DFT results

Q: What does r2SCAN+rVV10 give for the reaction Al* + F* + Zn(C2H5)2(g) → Al(C2H5)* + ZnF(C2H5)(g) at a top Al atom (originally bonded to 3 N and 3 F) on AlN(0001) with F at three quarters of a monolayer relative to the top Al layer (1.33 nm² cell) (remark: not checked against measurements; the polar slab has an unscreened field)?
A: The ligand uptake energy (negative = exothermic) is 0.45 eV.

Q: What does ωB97M-V//r2SCAN+rVV10 give for the reaction Sn(CF3COO)2* + F* + CF3COOH(g) → Sn(CF3COO)3* + HF(g) at a top Sn atom (originally bonded to 6 F) on (001)-oriented SnF4 surface (1.65 nm² cell) (remark: not checked against measurements; a state may be metastable)?
A: The ligand uptake energy (negative = exothermic) is 0.16 eV.

Task: estimate the HSE06-D3(BJ)//r2SCAN+rVV10 result for the reaction Hf* + en(g) → Hf(en)* (en = ethylenediamine) at a top Hf atom (originally bonded to 6 F; already out on the surface, 6.3 Å from its lattice site) on fluorinated (-111) facet of m-HfO2 carrying 18.3 F per square nanometre (in a rebuilt form of the surface, 1.31 nm² cell) (remark: not checked against measurements; includes a rearrangement of the surface; the surface has many rebuilt forms, and lower ones may exist; the surface is metastable, as it has a lower form).
Answer: ligand uptake energy (negative = exothermic) -2.98 eV

Q: What does rev-vdW-DF2//r2SCAN+rVV10 give for the reaction Ga(C2H5)2* + F* + Zn(C2H5)2(g) → Ga(C2H5)3* + ZnF(C2H5)(g) at a top Ga atom (originally bonded to 5 F) on fivefold site on the (01-12) surface of GaF3 (2.01 nm² cell) (remark: not checked against measurements; a state may be metastable)?
A: The ligand uptake energy (negative = exothermic) is 0.28 eV.

Q: What does r2SCAN+rVV10 give for the reaction Zn* + Cl* + Htfac(g) → Zn(tfac)* + HCl(g) (tfac = trifluoroacetylacetonate) at a top Zn atom (originally bonded to 4 Cl) on delta-ZnCl2 (100) (1.82 nm² cell) (remark: not checked against measurements)?
A: The ligand uptake energy (negative = exothermic) is 0.44 eV.

Task: estimate the rev-vdW-DF2//r2SCAN+rVV10 result for the reaction PbCl* + F* + SiCl4(g) → PbCl2* + SiFCl3(g) at a top Pb atom (originally bonded to 7 F) on β-PbF2(111) (1.35 nm² cell) (remark: not checked against measurements; may include a rearrangement of the surface).
Answer: ligand uptake energy (negative = exothermic) -0.78 eV

Q: What does ωB97M-V//r2SCAN+rVV10 give for the reaction HfCl2* + F* + HCl(g) → HfCl3* + HF(g) at a top Hf atom (originally bonded to 6 F; already out on the surface, 6.3 Å from its lattice site) on fluorinated (-111) facet of m-HfO2 carrying 18.3 F per square nanometre (in a rebuilt form of the surface, 1.31 nm² cell) (remark: not checked against measurements; the surface has many rebuilt forms, and lower ones may exist; the surface is metastable, as it has a lower form)?
A: The ligand uptake energy (negative = exothermic) is 0.24 eV.

Q: What does RPBE//r2SCAN+rVV10 give for the reaction Hf(hfac)* + F* + Hhfac(g) → Hf(hfac)2* + HF(g) at a top Hf atom (originally bonded to 6 F) on (-111)-oriented HfF4 surface (1.78 nm² cell) (remark: not checked against measurements)?
A: The ligand uptake energy (negative = exothermic) is 0.67 eV.

Q: What does ωB97M-V//r2SCAN+rVV10 give for the reaction Al* + pyridine(g) → Al(py)* (py = pyridine) at a top Al atom (originally bonded to 6 F) on sixfold-coordinated site on the α-AlF3 (01-12) surface (1.92 nm² cell) (remark: not checked against measurements; a state may be metastable)?
A: The ligand uptake energy (negative = exothermic) is -1.91 eV.

Task: estimate the rev-vdW-DF2//r2SCAN+rVV10 result for the reaction Ga* + Hhfac(g) → Ga(hfac)* + H* (on O) at a top Ga atom (originally bonded to 3 O) on unmodified β-Ga2O3(010) surface (1.37 nm² cell) (remark: not checked against measurements; a state may be metastable; the surface is metastable, as it has a lower form).
Answer: ligand uptake energy (negative = exothermic) -2.89 eV

Task: estimate the RPBE//r2SCAN+rVV10 result for the reaction HfH3* + F* + SiH4(g) → HfH4* + SiH3F(g) at a top Hf atom (originally bonded to 6 F) on a-HfF4 (1.39 nm² cell) (remark: not checked against measurements; includes a rearrangement of the surface; one site of one small amorphous model).
Answer: ligand uptake energy (negative = exothermic) 1.13 eV

Task: estimate the RPBE//r2SCAN+rVV10 result for the reaction Hf(NMe2)2* + F* + HNMe2(g) → Hf(NMe2)3* + HF(g) at a top Hf atom (originally bonded to 6 F) on amorphous HfOF2 (1.39 nm² cell) (remark: not checked against measurements; one site of one small amorphous model).
Answer: ligand uptake energy (negative = exothermic) 2.35 eV

Task: estimate the RPBE//r2SCAN+rVV10 result for the reaction Zr* + F* + SiI4(g) → ZrI* + SiFI3(g) at the added Zr atom (originally bonded to 6 F) on β-ZrF4(100) with one added ZrF4 unit (1.54 nm² cell) (remark: not checked against measurements).
Answer: ligand uptake energy (negative = exothermic) -0.02 eV

Q: What does RPBE//r2SCAN+rVV10 give for the reaction Al* + CH3OH(g) → Al(OCH3)* + H* (on O) at a top Al atom (originally bonded to 3 O) on clean amorphous Al2O3 surface (1.11 nm² cell) (remark: not checked against measurements; one patch of a glass that a learned potential made)?
A: The ligand uptake energy (negative = exothermic) is -1.20 eV.

Task: estimate the HSE06-D3(BJ)//r2SCAN+rVV10 result for the reaction Co* + NH3(g) → Co(NH3)* at the added Co atom (originally bonded to 4 Cl) on CoCl2(10-14) with a single CoCl2 unit added (1.49 nm² cell) (remark: not checked against measurements).
Answer: ligand uptake energy (negative = exothermic) -1.63 eV

Q: What does RPBE//r2SCAN+rVV10 give for the reaction Ga(OH)* + Cl* + H2O(g) → Ga(OH)2* + HCl(g) at a top Ga atom (originally bonded to 3 N and 2 Cl) on GaN(0001) with Cl at three quarters of a monolayer relative to the top Ga layer (1.05 nm² cell) (remark: not checked against measurements; the polar slab has an unscreened field)?
A: The ligand uptake energy (negative = exothermic) is 0.17 eV.

Q: What does RPBE//r2SCAN+rVV10 give for the reaction Cu(PMe3)* + PMe3(g) → Cu(PMe3)2* at a top Cu atom (originally bonded to 3 Br) on (110)-oriented CuBr surface (1.78 nm² cell) (remark: not checked against measurements; a state may be metastable; the whole slab distorted, so it may not be the real surface)?
A: The ligand uptake energy (negative = exothermic) is -0.27 eV.

Q: What does ωB97M-V//r2SCAN+rVV10 give for the reaction Mg(C2H5)* + F* + C2H6(g) → Mg(C2H5)2* + HF(g) at a top Mg atom (originally bonded to 5 F) on (110)-oriented MgF2 surface (1.58 nm² cell) (remark: not checked against measurements)?
A: The ligand uptake energy (negative = exothermic) is 3.78 eV.

Q: What does RPBE//r2SCAN+rVV10 give for the reaction Sr* + F* + SiI4(g) → SrI* + SiFI3(g) at a top Sr atom (originally bonded to 7 F) on (111)-oriented SrF2 surface (1.29 nm² cell) (remark: not checked against measurements)?
A: The ligand uptake energy (negative = exothermic) is -0.45 eV.

Q: What does rev-vdW-DF2//r2SCAN+rVV10 give for the reaction CoCl2* + pyridine(g) → CoCl2(py)* (py = pyridine) at a top Co atom (originally bonded to 5 O) on bare CoO(100) surface (1.42 nm² cell) (remark: not checked against measurements; its electronic state is in doubt)?
A: The ligand uptake energy (negative = exothermic) is -1.20 eV.

Task: estimate the RPBE//r2SCAN+rVV10 result for the reaction NiCl2(NH3)* + NH3(g) → NiCl2(NH3)2* at a top Ni atom (originally bonded to 5 O) on bare NiO(100) surface (1.38 nm² cell) (remark: not checked against measurements).
Answer: ligand uptake energy (negative = exothermic) -0.16 eV

Task: estimate the rev-vdW-DF2//r2SCAN+rVV10 result for the reaction Mn* + N2H4(g) → Mn(N2H4)* at a top Mn atom (originally bonded to 5 Cl) on (10-14)-oriented MnCl2 surface (1.58 nm² cell) (remark: not checked against measurements).
Answer: ligand uptake energy (negative = exothermic) -1.04 eV

Task: estimate the rev-vdW-DF2//r2SCAN+rVV10 result for the reaction Sc(acac)* + Hacac(g) → Sc(acac)2* + H* (on O) at a top Sc atom (originally bonded to 5 O) on bare bixbyite Sc2O3(111) surface (1.67 nm² cell) (remark: not checked against measurements; a state may be metastable).
Answer: ligand uptake energy (negative = exothermic) -1.27 eV

Q: What does HSE06-D3(BJ)//r2SCAN+rVV10 give for the reaction Ni* + Cl* + HBr(g) → NiBr* + HCl(g) at the added Ni atom (originally bonded to 4 Cl) on NiCl2(10-14) with a single NiCl2 unit added (1.44 nm² cell) (remark: not checked against measurements)?
A: The ligand uptake energy (negative = exothermic) is -0.18 eV.

Q: What does rev-vdW-DF2//r2SCAN+rVV10 give for the reaction Li* + F* + Htfac(g) → Li(tfac)* + HF(g) (tfac = trifluoroacetylacetonate) at a top Li atom (originally bonded to 5 F) on (100)-oriented LiF surface (1.18 nm² cell) (remark: not checked against measurements)?
A: The ligand uptake energy (negative = exothermic) is 0.91 eV.

Q: What does RPBE//r2SCAN+rVV10 give for the reaction Y(Me2amd)2* + F* + H(Me2amd)(g) → Y(Me2amd)3* + HF(g) (Me2amd = N,N'-dimethylacetamidinate) at a top Y atom (originally bonded to 8 F) on (010)-oriented YF3 surface (1.66 nm² cell) (remark: not checked against measurements; a state may be metastable)?
A: The ligand uptake energy (negative = exothermic) is 2.30 eV.

Q: What does RPBE//r2SCAN+rVV10 give for the reaction Fe(hfac)* + Cl* + Hhfac(g) → Fe(hfac)2* + HCl(g) at a top Fe atom (originally bonded to 5 Cl) on (10-14)-oriented FeCl2 surface (1.50 nm² cell) (remark: not checked against measurements; its electronic state is in doubt)?
A: The ligand uptake energy (negative = exothermic) is 1.23 eV.

Q: What does r2SCAN+rVV10 give for the reaction Si(OiPr)3* + iPrOH(g) → Si(OiPr)4* + H* (on O) at a top Si atom (originally bonded to 4 O) on a-SiO2 carrying 1.4 free OH nm⁻² (1.45 nm² cell) (remark: not checked against measurements; a state may be metastable; another Si also takes a fifth neighbour, which the equation doesn't show; one patch of a glass that a learned potential made; the site is in a strained three-membered ring; the surface is metastable, as it has a lower form)?
A: The ligand uptake energy (negative = exothermic) is -0.35 eV.

Task: estimate the ωB97M-V//r2SCAN+rVV10 result for the reaction TiH2* + F* + SiH4(g) → TiH3* + SiH3F(g) at a top Ti atom (originally bonded to 4 O and 2 F) on anatase TiO2(101) after fluorination to 10.3 F nm⁻² (1.16 nm² cell) (remark: not checked against measurements; a state may be metastable).
Answer: ligand uptake energy (negative = exothermic) 1.84 eV

Task: estimate the HSE06-D3(BJ)//r2SCAN+rVV10 result for the reaction Sn(C2H5)3* + F* + Zn(C2H5)2(g) → Sn(C2H5)4* + ZnF(C2H5)(g) at a top Sn atom (originally bonded to 5 O and 1 F) on fluorinated rutile SnO2 (110) facet with 9.3 × 10¹⁴ F atoms/cm² (1.29 nm² cell) (remark: not checked against measurements; a state may be metastable; sensitive to the slab's thickness).
Answer: ligand uptake energy (negative = exothermic) 1.22 eV

Q: What does RPBE//r2SCAN+rVV10 give for the reaction Mg* + F* + HCl(g) → MgCl* + HF(g) at a top Mg atom (originally bonded to 3 O and 3 F) on fluorinated MgO(111), with 13.1 F per nm² (1.22 nm² cell) (remark: not checked against measurements)?
A: The ligand uptake energy (negative = exothermic) is 0.91 eV.

Q: What does HSE06-D3(BJ)//r2SCAN+rVV10 give for the reaction Cd* + F* + HNMe2(g) → Cd(NMe2)* + HF(g) at a top Cd atom (originally bonded to 7 F) on (111)-oriented CdF2 surface (1.50 nm² cell) (remark: not checked against measurements; a state may be metastable)?
A: The ligand uptake energy (negative = exothermic) is 0.90 eV.